- 4H-SiC(0001) with 1 ML of OH (one atop each surface Si), reaction O-H* + HfCp(NMe2)3 → O-Hf(C5H5)(NMe2)2* + HNMe2 (HfCp(NMe2)3 = (cyclopentadienyl)tris(dimethylamido)hafnium), surface cell area 0.98 nm², p = 10 Pa: transition-state theory on rev-vdW-DF2//r2SCAN+rVV10 (remark: this method missed its lab check on sticking probabilities; a higher saddle may lie on the way; on the hexagonally stacked one of this polytype's two terraces) Arrhenius activation energy of the reaction from the adsorbed state (250 °C) 0.14 eV, log10 of the rate constant of the reaction from the adsorbed state in s⁻¹ (250 °C) 10.2, log10 of the reaction probability per collision (250 °C) -3.9
- Ru(0001), with a quarter layer of O in hcp hollows (2×2), reaction HfCp(NMe2)3 → C11H22HfN3* + H* (by C-H scission, on the surface's metal atoms; HfCp(NMe2)3 = (cyclopentadienyl)tris(dimethylamido)hafnium), 1.01 nm² cell, gas at 10 Pa: transition-state theory on optB88-vdW//r2SCAN+rVV10 (remark: r2SCAN+rVV10 missed its lab check on sticking probabilities; crowded by its periodic images; the adsorbed molecule has a nearly broken bond; with estimated vibrations) Arrhenius activation energy of the reaction from the adsorbed state (250 °C) 0.39 eV, log10 of the rate constant of the reaction from the adsorbed state in s⁻¹ (250 °C) 11.0
- bare cubic TaN(100), distorted, reaction RuCpEt(CO)2 → Ru(C5H5)(CO)2* + Et* (RuCpEt(CO)2 = dicarbonyl(cyclopentadienyl)(ethyl)ruthenium), 1.54 nm² cell, gas at 10 Pa: transition-state theory on optB88-vdW//r2SCAN+rVV10 (remark: r2SCAN+rVV10 missed its lab check on sticking probabilities; a structure isn't fully relaxed; its electronic state is in doubt; the ideal slab's distortion is peculiar to this cell) Arrhenius activation energy of the reaction from the adsorbed state (250 °C) 0.60 eV, log10 of the rate constant of the reaction from the adsorbed state in s⁻¹ (250 °C) 7.4, log10 of the reverse rate constant in s⁻¹ (250 °C) -3.4, log10 of the reaction probability per collision (250 °C) 0.0
- amorphous HfO2 with 6.7 OH per nm², reaction Hf(NEtMe)4 → HfC12H32N4(H)* (in which the surface's O-H bond parts, with what it took from the surface in brackets; Hf(NEtMe)4 = tetrakis(ethylmethylamido)hafnium) at a full inhibitor layer of trimethoxy(propyl)silane (bound by Si(nPr)(OMe)3 + H* → SiC5H13O2* + CH4O; 2.5 per nm²), less one molecule per cell,, 1.19 nm² cell, gas at 10 Pa: transition-state theory on rev-vdW-DF2//r2SCAN+rVV10 (remark: not checked against measurements; crowded by its periodic images; one patch of a glass that a learned potential made; with estimated vibrations) Arrhenius activation energy of the reaction from the adsorbed state (250 °C) 0.51 eV, log10 of the forward rate per site in s⁻¹, ignoring the reverse reaction (250 °C) -2.9
- a-SiO2 (4.1 OH/nm²), reaction CCTBA → Co2(CO)5(C6H10)* + CO (CCTBA = dicobalt hexacarbonyl tert-butylacetylene) at a full inhibitor layer of (dimethylamino)trimethylsilane (bound by SiMe3(NMe2) + H* → SiC3H9* + C2H7N; 2.8 per nm²), surface cell area 1.45 nm², p = 10 Pa: transition-state theory on r2SCAN+rVV10 (remark: not checked against measurements; from a constrained structure, not a true saddle; one patch of a glass that a learned potential made; the slab has a lower form; with estimated vibrations) Arrhenius activation energy of the reaction from the adsorbed state (250 °C) 4.35 eV, log10 of the prefactor of the reaction from the adsorbed state in s⁻¹ (250 °C) 14.6, log10 of the rate constant of the reaction from the adsorbed state in s⁻¹ (250 °C) -27.4, log10 of the reaction probability per collision (250 °C) -41.3
- clean W(110), reaction HfCl4 → HfCl3* + Cl* at a full inhibitor layer of phenol (bound by phenol → C6H5O* + ½ H2; 2.7 per nm²), less one molecule per cell,, surface cell area 1.48 nm², p = 10 Pa: transition-state theory on r2SCAN+rVV10 (remark: not checked against measurements; with estimated vibrations) Arrhenius activation energy of the reaction from the adsorbed state (250 °C) 0.84 eV, log10 of the prefactor of the reaction from the adsorbed state in s⁻¹ (250 °C) 13.1, log10 of the rate constant of the reaction from the adsorbed state in s⁻¹ (250 °C) 5.0, log10 of the reverse rate constant in s⁻¹ (250 °C) 9.3, log10 of the forward rate per site in s⁻¹, ignoring the reverse reaction (250 °C) 4.1
- bare Cu(100), reaction Ru(tmm)(CO)3 → Ru(tmm)(CO)2* + CO* (Ru(tmm)(CO)3 = tricarbonyl(trimethylenemethane)ruthenium) at a full inhibitor layer of butanethiol (bound by BuSH → C4H9S* + ½ H2; 5.9 per nm²), 1.01 nm² cell, gas at 10 Pa: transition-state theory on r2SCAN+rVV10 (remark: not checked against measurements; a higher saddle may lie on the way; a surface atom is drawn up, over an unknown barrier; an unconfirmed saddle; with estimated vibrations) Arrhenius activation energy of the reaction from the adsorbed state (250 °C) 3.10 eV, log10 of the prefactor of the reaction from the adsorbed state in s⁻¹ (250 °C) 12.8, log10 of the rate constant of the reaction from the adsorbed state in s⁻¹ (250 °C) -17.1, log10 of the forward rate per site in s⁻¹, ignoring the reverse reaction (250 °C) -28.0
- amorphous Si3N4 with 4.3 F and 4.3 NH per nm², reaction N-H* + RuCp2 → N-Ru(C5H5)* + CpH (RuCp2 = bis(cyclopentadienyl)ruthenium), 1.16 nm² cell, gas at 10 Pa: transition-state theory on HSE06-D3(BJ)//r2SCAN+rVV10 (remark: r2SCAN+rVV10 missed its lab check on sticking probabilities; a higher saddle may lie on the way; its edge-sharing tetrahedra may be unusually reactive; one patch of a glass that a learned potential made; the slab has a lower form) Arrhenius activation energy of the reaction from the adsorbed state (250 °C) 2.54 eV, log10 of the rate constant of the reaction from the adsorbed state in s⁻¹ (250 °C) -11.6, log10 of the reverse rate constant in s⁻¹ (250 °C) 5.0, log10 of the forward rate per site in s⁻¹, ignoring the reverse reaction (250 °C) -17.5
- hydroxylated w-ZnO(0001) with 5.6 bridging OH nm⁻², reaction Mo(CO)6 → Mo(CO)5* + CO, surface cell area 1.08 nm², p = 10 Pa: transition-state theory on r2SCAN+rVV10 (remark: this method missed its lab check on sticking probabilities; the polar slab has an unscreened field) Arrhenius activation energy of the reaction from the adsorbed state (250 °C) 0.90 eV, log10 of the prefactor of the reaction from the adsorbed state in s⁻¹ (250 °C) 13.1, log10 of the rate constant of the reaction from the adsorbed state in s⁻¹ (250 °C) 4.4, log10 of the reverse rate constant in s⁻¹ (250 °C) 4.4, log10 of the reaction probability per collision (250 °C) -7.9
- a-InGaZnO4 (6.9 OH/nm²), reaction O-H* + HfCp(NMe2)3 → O-Hf(NMe2)3* + CpH (HfCp(NMe2)3 = (cyclopentadienyl)tris(dimethylamido)hafnium), surface cell area 1.16 nm², p = 10 Pa: transition-state theory on rev-vdW-DF2//r2SCAN+rVV10 (remark: this method missed its lab check on sticking probabilities; a higher saddle may lie on the way; crowded by its periodic images; one patch of a glass that a learned potential made; the slab has a lower form) Arrhenius activation energy of the reaction from the adsorbed state (250 °C) 0.72 eV, log10 of the rate constant of the reaction from the adsorbed state in s⁻¹ (250 °C) 7.9, log10 of the reverse rate constant in s⁻¹ (250 °C) 8.0, log10 of the reaction probability per collision (250 °C) 0.0
- clean tungsten-terminated WC(0001), reaction Ru(tmm)(CO)3 → C7H5O3Ru* + H* (by C-H scission; Ru(tmm)(CO)3 = tricarbonyl(trimethylenemethane)ruthenium) at a full inhibitor layer of aniline (bound by aniline → C6H6N* + ½ H2; 3.4 per nm²), less one molecule per cell,, surface cell area 0.88 nm², p = 10 Pa: transition-state theory on rev-vdW-DF2//r2SCAN+rVV10 (remark: not checked against measurements; the layer has a lower form; with estimated vibrations) Arrhenius activation energy of the reaction from the adsorbed state (250 °C) 0.28 eV, log10 of the rate constant of the reaction from the adsorbed state in s⁻¹ (250 °C) 10.7, log10 of the reverse rate constant in s⁻¹ (250 °C) 3.3, log10 of the reaction probability per collision (250 °C) 0.0
- bare Ir(111), reaction MoO2Cl2 → MoO2Cl* + Cl* at a full inhibitor layer of butanethiol (bound by BuSH → C4H9S* + ½ H2; 5.7 per nm²), less one molecule per cell,, 1.59 nm² cell, gas at 10 Pa: transition-state theory on optB88-vdW//r2SCAN+rVV10 (remark: not checked against measurements; from a constrained structure, not a true saddle; the adsorbed precursor is ionized, so this holds only at about one per cell; the top may be a constrained point on the way into the layer; with estimated vibrations) Arrhenius activation energy of the reaction from the adsorbed state (400 °C) 0.58 eV, log10 of the rate constant of the reaction from the adsorbed state in s⁻¹ (400 °C) 7.8, log10 of the forward rate per site in s⁻¹, ignoring the reverse reaction (400 °C) 2.8
- amorphous MoO3, OH coverage 4.1 nm⁻² (native MoOx model), reaction Ru(EtCp)2 → C14H17Ru* + H* (by C-H scission; Ru(EtCp)2 = bis(ethylcyclopentadienyl)ruthenium) at a full inhibitor layer of acetic acid (bound by AcOH + OH* → C2H3O2* + H2O; 4.1 per nm²), surface cell area 1.46 nm², p = 10 Pa: transition-state theory on optB88-vdW//r2SCAN+rVV10 (remark: not checked against measurements; a structure isn't fully relaxed; its electronic state is in doubt; one patch of a glass that a learned potential made; other bonds change too; the reference layer relaxed to a lower form; with estimated vibrations) Arrhenius activation energy of the reaction from the adsorbed state (250 °C) 0.73 eV, log10 of the rate constant of the reaction from the adsorbed state in s⁻¹ (250 °C) 5.3, log10 of the forward rate per site in s⁻¹, ignoring the reverse reaction (250 °C) -0.7
- bare Pt(111), reaction C5H7O2* + H2 → Hacac + H* at a full inhibitor layer of acetylacetone (enol) (bound by Hacac → C5H7O2* + ½ H2; 2.4 per nm²), 1.67 nm² cell, gas at 10 Pa: transition-state theory on rev-vdW-DF2//r2SCAN+rVV10 (remark: r2SCAN+rVV10 missed its lab check on layers' densities and losses; the saddle may be that of another motion) Arrhenius activation energy of the reaction from the adsorbed state (250 °C) 0.38 eV, log10 of the rate constant of the reaction from the adsorbed state in s⁻¹ (250 °C) 6.9, log10 of the reverse rate constant in s⁻¹ (250 °C) 6.1, log10 of the reaction probability per collision (250 °C) -5.3
- amorphous WO3 with 4.1 OH per nm² (a model of tungsten's native oxide), reaction Ru(chd)(CO)3 → Ru(chd)(CO)2* + CO (Ru(chd)(CO)3 = tricarbonyl(1,3-cyclohexadiene)ruthenium), 1.46 nm² cell, gas at 10 Pa: transition-state theory on r2SCAN+rVV10 (remark: this method missed its lab check on sticking probabilities; a lower path may exist; one patch of a glass that a learned potential made) Arrhenius activation energy of the reaction from the adsorbed state (250 °C) 1.73 eV, log10 of the prefactor of the reaction from the adsorbed state in s⁻¹ (250 °C) 14.2, log10 of the rate constant of the reaction from the adsorbed state in s⁻¹ (250 °C) -2.5, log10 of the reverse rate constant in s⁻¹ (250 °C) 7.6, log10 of the reaction probability per collision (250 °C) -13.8
- clean Co(0001), reaction [C4H9S]* + CoCp2 → C5H5* + [C4H9S]Co(C5H5) (CoCp2 = bis(cyclopentadienyl)cobalt) at a full inhibitor layer of butanethiol (bound by BuSH → C4H9S* + ½ H2; 6.1 per nm²), surface cell area 1.47 nm², p = 10 Pa: transition-state theory on rev-vdW-DF2//r2SCAN+rVV10 (remark: not checked against measurements; a structure isn't fully relaxed; an inhibitor lifts off the surface, over an unknown barrier; from a constrained structure, not a true saddle; its electronic state is in doubt; with estimated vibrations) Arrhenius activation energy of the reaction from the adsorbed state (250 °C) 4.68 eV, log10 of the rate constant of the reaction from the adsorbed state in s⁻¹ (250 °C) -33.9
- TiN(111), with a full layer of O in the places of the next N, and H on one O in three, reaction Mo(C6H6)2 → Mo(C6H6)* + C6H6, 0.93 nm² cell, gas at 10 Pa: transition-state theory on optB88-vdW//r2SCAN+rVV10 (remark: r2SCAN+rVV10 missed its lab check on sticking probabilities; a lower path may exist; a structure isn't fully relaxed) Arrhenius activation energy of the reaction from the adsorbed state (250 °C) 1.63 eV, log10 of the rate constant of the reaction from the adsorbed state in s⁻¹ (250 °C) -2.3, log10 of the reverse rate constant in s⁻¹ (250 °C) 1.5, log10 of the reaction probability per collision (250 °C) -9.4
- hydroxylated monoclinic ZrO2(-111), with 4.5 bridging OH per nm², carrying the product of O-H* + Ru(EtCp)(dmpd) → O-Ru(EtCp)* + Hdmpd, reaction Ru(EtCp)* + H2 → RuH(EtCp)* + H* (with that H on an atom that held the fragment), surface cell area 1.33 nm², p = 10 Pa: transition-state theory on rev-vdW-DF2//r2SCAN+rVV10 (remark: not checked against measurements; a barrierless path may exist; includes a rearrangement of the surface; the adsorbed and transition states count from slightly different forms of the surface; the reference surface relaxed to a lower form; the surface rearranged as it relaxed; with estimated vibrations) Arrhenius activation energy of the reaction from the adsorbed state (250 °C) 0.31 eV, log10 of the rate constant of the reaction from the adsorbed state in s⁻¹ (250 °C) 9.0, log10 of the forward rate per site in s⁻¹, ignoring the reverse reaction (250 °C) -1.0
- Si(100)-(2×1) with one Si–OH and one Si–H per dimer and all Si–OH sites along the same edge of the row, reaction O-H* + HfCl4 → O-HfCl3* + HCl at a full inhibitor layer of (dimethylamino)trimethylsilane (bound by SiMe3(NMe2) + H* → SiC3H9* + C2H7N; 3.4 per nm²), less one molecule per cell,, surface cell area 1.18 nm², p = 10 Pa: transition-state theory on rev-vdW-DF2//r2SCAN+rVV10 (remark: not checked against measurements; from a constrained structure, not a true saddle; with estimated vibrations) Arrhenius activation energy of the reaction from the adsorbed state (250 °C) 0.95 eV, log10 of the rate constant of the reaction from the adsorbed state in s⁻¹ (250 °C) 3.9, log10 of the reaction probability per collision (250 °C) -6.5
- clean Mo(110), reaction MoF6 → MoF4* + F* + F* at a full inhibitor layer of aniline (bound by aniline → C6H6N* + ½ H2; 2.6 per nm²), surface cell area 1.54 nm², p = 10 Pa: transition-state theory on optB88-vdW//r2SCAN+rVV10 (remark: not checked against measurements; each molecule is taken to wait as the bound ion; the adsorbed precursor is ionized, so this holds only at about one per cell; the inhibitors move aside, over an unknown barrier; with estimated vibrations) Arrhenius activation energy of the reaction from the adsorbed state (400 °C) 0.99 eV, log10 of the rate constant of the reaction from the adsorbed state in s⁻¹ (400 °C) 4.9, log10 of the forward rate per site in s⁻¹, ignoring the reverse reaction (400 °C) 4.1
- clean Rh(111), reaction Ru(EtCp)2 → C14H17Ru* + H* (by C-H scission; Ru(EtCp)2 = bis(ethylcyclopentadienyl)ruthenium) at a full inhibitor layer of (dimethylamino)trimethylsilane (bound by SiMe3(NMe2) → SiC5H14N* + ½ H2; 2.0 per nm²), surface cell area 0.99 nm², p = 10 Pa: transition-state theory on optB88-vdW//r2SCAN+rVV10 (remark: not checked against measurements; crowded by its periodic images; its electronic state is in doubt; r2SCAN+rVV10's magnetism here may be an artefact; with estimated vibrations) Arrhenius activation energy of the reaction from the adsorbed state (250 °C) 1.00 eV, log10 of the rate constant of the reaction from the adsorbed state in s⁻¹ (250 °C) 3.4
- bare C54-TiSi2(001), reaction Ru(acac)3 → C15H20O6Ru* + H* (by C-H scission; Ru(acac)3 = tris(acetylacetonato)ruthenium), 1.57 nm² cell, gas at 10 Pa: transition-state theory on rev-vdW-DF2//r2SCAN+rVV10 (remark: this method missed its lab check on sticking probabilities; crowded by its periodic images; other bonds change too; the adsorbed molecule has a nearly broken bond; the slab has a lower form) Arrhenius activation energy of the reaction from the adsorbed state (250 °C) 0.90 eV, log10 of the rate constant of the reaction from the adsorbed state in s⁻¹ (250 °C) 4.2
- p(2×2) asymmetric-dimer structure of clean Ge(100), reaction PH2(tBu) → PH(tBu)* + H* (PH2(tBu) = (tert-butyl)phosphine), surface cell area 1.28 nm², p = 10 Pa: transition-state theory on r2SCAN+rVV10 (remark: this method missed its lab check on sticking probabilities; a lower path may exist) Arrhenius activation energy of the reaction from the adsorbed state (250 °C) 0.79 eV, log10 of the prefactor of the reaction from the adsorbed state in s⁻¹ (250 °C) 12.7, log10 of the rate constant of the reaction from the adsorbed state in s⁻¹ (250 °C) 5.0, log10 of the reverse rate constant in s⁻¹ (250 °C) 2.6, log10 of the forward rate per site in s⁻¹, ignoring the reverse reaction (250 °C) 4.3
- bare noncrystalline Al2O3, reaction [C6H6N]* + HfCl4 → Cl* + [C6H6N]HfCl3 at a full inhibitor layer of aniline (bound by aniline → C6H6N* + H*; 2.7 per nm²), surface cell area 1.11 nm², p = 10 Pa: transition-state theory on rev-vdW-DF2//r2SCAN+rVV10 (remark: not checked against measurements; from a constrained structure, not a true saddle; one patch of a glass that a learned potential made; the products lie above the transition state; with estimated vibrations) Arrhenius activation energy of the reaction from the adsorbed state (250 °C) 0.66 eV, log10 of the rate constant of the reaction from the adsorbed state in s⁻¹ (250 °C) 6.8, log10 of the reaction probability per collision (250 °C) -2.5
- disordered RuO2 layer on Ru(0001), with 3.8 OH per nm² (a model of ruthenium's native oxide), carrying the product of O-H* + Mo(NMe2)4 → O-Mo(NMe2)3* + HNMe2, reaction Mo(NMe2)3* + H2 → MoH(NMe2)2* + HNMe2, surface cell area 1.57 nm², p = 10 Pa: transition-state theory on optB88-vdW//r2SCAN+rVV10 (remark: not checked against measurements; its electronic state is in doubt; one patch of a glass that a learned potential made; the precursor's own reaction is doubtful) Arrhenius activation energy of the reaction from the adsorbed state (250 °C) 2.15 eV, log10 of the rate constant of the reaction from the adsorbed state in s⁻¹ (250 °C) -10.5, log10 of the reverse rate constant in s⁻¹ (250 °C) -0.9, Arrhenius activation energy of desorption of the gaseous product (250 °C) 0.78 eV, log10 of the rate constant of desorption of the gaseous product in s⁻¹ (250 °C) 10.4, log10 of the reaction probability per collision (250 °C) -21.6
- H/Si0.5Ge0.5(100)-(2×1) (two H per dimer, one on each atom), reaction Ge-H* + GeCl4 → Ge-Cl* + GeHCl3, surface cell area 1.22 nm², p = 10 Pa: transition-state theory on rev-vdW-DF2//r2SCAN+rVV10 (remark: this method missed its lab check on sticking probabilities; a lower path may exist; one random arrangement of the alloy) Arrhenius activation energy of the reaction from the adsorbed state (250 °C) 0.95 eV, log10 of the rate constant of the reaction from the adsorbed state in s⁻¹ (250 °C) 3.2, log10 of the reverse rate constant in s⁻¹ (250 °C) 0.3, log10 of the reaction probability per collision (250 °C) -10.6
- bare NiAl(110), reaction Ru(EtCp)2 → C14H17Ru* + H* (by C-H scission; Ru(EtCp)2 = bis(ethylcyclopentadienyl)ruthenium) at a full inhibitor layer of aniline (bound by aniline → C6H6N* + ½ H2; 4.3 per nm²), less one molecule per cell,, 0.92 nm² cell, gas at 10 Pa: transition-state theory on rev-vdW-DF2//r2SCAN+rVV10 (remark: not checked against measurements; crowded by its periodic images; with estimated vibrations) Arrhenius activation energy of the reaction from the adsorbed state (250 °C) 1.85 eV, log10 of the rate constant of the reaction from the adsorbed state in s⁻¹ (250 °C) -3.8
- Cu2O(100) with 5.6 bridging OH per nm² (a model of copper's native oxide), carrying the product of O-H* + RuCpEt(CO)2 → O-RuEt(CO)2* + CpH, reaction RuEt(CO)2* + H2 → RuH(CO)2* + C2H6, 1.43 nm² cell, gas at 10 Pa: transition-state theory on r2SCAN+rVV10 (remark: not checked against measurements; a higher saddle may lie on the way; the path was followed in a higher electronic state; the precursor's own reaction is doubtful) Arrhenius activation energy of the reaction from the adsorbed state (250 °C) 1.07 eV, log10 of the prefactor of the reaction from the adsorbed state in s⁻¹ (250 °C) 10.4, log10 of the rate constant of the reaction from the adsorbed state in s⁻¹ (250 °C) 0.0, log10 of the reaction probability per collision (250 °C) -12.7
- (0001) surface of wurtzite CoO bearing 5.7 bridging OH groups per square nanometre, representing cobalt native oxide, reaction MoCl5 → MoCl4* + Cl* at a full inhibitor layer of butylphosphonic acid (bound by BuPO3H2 → PC4H10O3* + H*; 2.8 per nm²), less one molecule per cell,, surface cell area 1.40 nm², p = 10 Pa: transition-state theory on HSE06-D3(BJ)//r2SCAN+rVV10 (remark: not checked against measurements; from a constrained structure, not a true saddle; its electronic state is in doubt; with estimated vibrations) Arrhenius activation energy of the reaction from the adsorbed state (400 °C) 0.03 eV, log10 of the rate constant of the reaction from the adsorbed state in s⁻¹ (400 °C) 13.0, log10 of the forward rate per site in s⁻¹, ignoring the reverse reaction (400 °C) 4.1
- GaN(0001) with a mixed 3:1 OH:H2O termination, one group on every top Ga atom, reaction Mo(CO)6 → Mo(CO)5* + CO, surface cell area 1.05 nm², p = 10 Pa: transition-state theory on HSE06-D3(BJ)//r2SCAN+rVV10 (remark: r2SCAN+rVV10 missed its lab check on sticking probabilities; the polar slab has an unscreened field; the slab has a lower form) Arrhenius activation energy of the reaction from the adsorbed state (250 °C) 1.36 eV, log10 of the rate constant of the reaction from the adsorbed state in s⁻¹ (250 °C) -0.4, log10 of the reverse rate constant in s⁻¹ (250 °C) 5.3, log10 of the reaction probability per collision (250 °C) -13.6